{"compound": "(01-1)-oriented Cu33Ag7 surface", "space_group": "P1", "method": "r2SCAN", "surface energy σ [J/m^2]": 1.45}
{"compound": "(015)-oriented SrCdO2 surface", "space_group": "Pnma", "method": "r2SCAN", "surface energy σ [J/m^2]": 1.09}
{"compound": "(311)-oriented triiron aluminide surface", "space_group": "Fm-3m", "method": "r2SCAN", "work function φ [eV]": 3.96}
{"compound": "Gd2Mo2O7", "space_group": "I4_1/a", "method": "r2SCAN+U", "volumetric mass density [g/cm3]": 7.35, "energy relative to competing phases [meV/atom]": -30}
{"compound": "NbSe2Br2", "space_group": "P-1", "method": "r2SCAN+rVV10", "calculated E_g^dir [eV]": 1.25}
{"compound": "(011)-oriented Ga7Ti(BF4)8 surface", "space_group": "P1", "method": "r2SCAN", "remark": "perhaps lowered by a distortion", "surface energy σ [J/m^2]": 0.12}
{"compound": "SiNCl", "space_group": "Pca2_1", "method": "r2SCAN", "calculated band gap [eV]": 6.17}
{"compound": "Mg2RhGe", "space_group": "P6_3/mmc", "method": "r2SCAN", "volumetric mass density [g/cm3]": 5.38, "energy relative to competing phases [meV/atom]": -8, "cohesive energy (E_coh) [eV per atom]": 3.71, "density of states at the Fermi energy [per eV per atom]": 0.23}
{"compound": "K2CdSnO4", "space_group": "P2/c", "method": "r2SCAN+rVV10", "E_form [eV per atom]": -1.75}
{"compound": "(001)-oriented ScMgCo4B4 surface", "space_group": "P4/mmm", "system": "without spin polarization", "method": "r2SCAN", "work function φ [eV]": 3.18}
{"compound": "Y3GaTe2", "space_group": "Immm", "method": "r2SCAN", "E_form [eV per atom]": -1.32}
{"compound": "(100)-oriented ZrTaOs surface", "space_group": "Imma", "method": "r2SCAN", "surface energy σ [J/m^2]": 2.75}
{"compound": "Na2BaTa2O7", "space_group": "I4/mmm", "method": "r2SCAN", "net magnetization [μ_B/atom]": 0.00}
{"compound": "(11-1)-oriented Y2Rh2Si surface", "space_group": "C2/c", "method": "r2SCAN", "remark": "on (11−1), C next to Rh and Y, H to Rh", "activation barrier E_a for CH4(ads) dissociation calculated with the r2SCAN functional [eV]": 0.88, "r2SCAN activation energy for CH4 dissociation from the gas phase [eV]": 0.66, "energy of the CH4 dissociation transition state with the r2SCAN functional [eV]": 0.66}
{"compound": "calcium titanium silicate", "space_group": "C2/c", "method": "r2SCAN", "B_0 [GPa]": 136, "expt.": "bulk modulus = 131.4 GPa (titanite structure, A2/a, isothermal, high-pressure phase, fit to data above 3.6 GPa, K' fixed at 4, high-pressure X-ray diffraction)"}
{"compound": "Ti2Ge", "space_group": "I4/mcm", "method": "r2SCAN", "volumetric mass density [g/cm3]": 5.77, "cohesive energy (E_coh) [eV per atom]": 5.03, "density of states at the Fermi energy [per eV per atom]": 0.434}